DFT results

| compound | symmetry | functional | result | lab value |
|---|---|---|---|---|
| Pb2FeTaO6 | I4mm | HSE06 | computed minimum vertical gap between the valence and conduction bands 3.34 eV; theoretical density 9.21 g/cm³ | - |
| RbScTi$_{2}$O$_{6}$ | P2$_{1}$/m | PBE0 | computed minimum vertical gap between the valence and conduction bands 5.77 eV; theoretical density 3.52 g/cm³ | - |
| Be3MnSe4 | I-42m | HSE06 | computed minimum vertical gap between the valence and conduction bands 3.13 eV; computed band gap including spin-orbit coupling 3.06 eV | - |
| alpha-Bi$_{2}$O$_{2}$(SeO$_{3}$) | - | HSE06 | computed minimum vertical gap between the valence and conduction bands 4.06 eV; computed band gap including spin-orbit coupling 3.70 eV | - |
| antifluorite Li2Te | Fm-3m | HSE06 | computed minimum vertical gap between the valence and conduction bands 4.04 eV; computed band gap including spin-orbit coupling 2.89 eV | - |
| FeSeS | P2$_{1}$/c | HSE06 | computed minimum vertical gap between the valence and conduction bands 2.36 eV | - |
| GeNbCl$_{5}$F$_{3}$ | P$\bar{1}$ | HSE06 | computed minimum vertical gap between the valence and conduction bands 2.94 eV | - |
| RuIrSb$_{5}$Te | C2/m | HSE06 | computed minimum vertical gap between the valence and conduction bands 0.22 eV; computed band gap including spin-orbit coupling 0.26 eV | - |
| chalcopyrite beryllium silicon nitride | I$\bar{4}$2d | HSE06 | computed minimum vertical gap between the valence and conduction bands 4.87 eV | - |
| Zn$_{4}$Si$_{10}$O$_{23}$F$_{2}$ | C2 | HSE06 | computed minimum vertical gap between the valence and conduction bands 5.88 eV | - |
| AuInO$_{2}$ | R$\bar{3}$m | HSE06 | computed minimum vertical gap between the valence and conduction bands 2.52 eV | - |
| Mg$_{3}$AsP | R$\bar{3}$ | HSE06+D3 | computed minimum vertical gap between the valence and conduction bands 1.44 eV; theoretical density 2.92 g/cm³ | - |
| inverse spinel magnesium aluminate | P4$_{1}$22 | r2SCAN | computed minimum vertical gap between the valence and conduction bands 6.08 eV | - |
| CaTiO3 | R-3c | HSE06 | computed minimum vertical gap between the valence and conduction bands 3.92 eV; theoretical density 4.06 g/cm³; decomposition energy (negative if stable) 12 meV/atom | CaTiO3 (orthorhombic perovskite, Pnma): smallest direct gap 3.5 eV (Gamma-Gamma, approximate); CaTiO3 (perovskite, orthorhombic Pbnm, Pnma): density 4.044 g/cm³ (from unit cell) |
| MgBeSi$_{2}$C$_{3}$ | P6$_{3}$/mmc | r2SCANh | computed minimum vertical gap between the valence and conduction bands 3.86 eV; theoretical density 3.10 g/cm³; decomposition energy (negative if stable) 94 meV/atom | - |
| InCrS3 | R3c | HSE06 | computed minimum vertical gap between the valence and conduction bands 1.73 eV; computed band gap including spin-orbit coupling 1.62 eV | - |
| Tl2ZnSiSe4 | I-42m | HSE06 | computed minimum vertical gap between the valence and conduction bands 1.16 eV; computed band gap including spin-orbit coupling 0.88 eV; theoretical density 6.38 g/cm³; decomposition energy (negative if stable) 29 meV/atom | - |
| NaCaMgSbO | Pmmm | HSE06 | computed minimum vertical gap between the valence and conduction bands 0.34 eV | - |
| NaInBiSb$_{3}$ | Pnma | HSE06 | computed minimum vertical gap between the valence and conduction bands 0.67 eV | - |
| Fe2VAl | Fm-3m | r2SCAN | computed minimum vertical gap between the valence and conduction bands 0.45 eV | - |
| CaV4O11 | C2/m | HSE06 | computed minimum vertical gap between the valence and conduction bands 3.59 eV | - |
| PtSiS | Pca2$_{1}$ | HSE06 | computed minimum vertical gap between the valence and conduction bands 2.41 eV; theoretical density 8.79 g/cm³; decomposition energy (negative if stable) -53 meV/atom | - |
| O3-NaScO$_{2}$ | R$\bar{3}$m | HSE06 | computed minimum vertical gap between the valence and conduction bands 6.58 eV; theoretical density 3.55 g/cm³; decomposition energy (negative if stable) -186 meV/atom | - |
| Cs$_{2}$KTlF$_{6}$ | Fm$\bar{3}$m | HSE06 | computed minimum vertical gap between the valence and conduction bands 6.16 eV | - |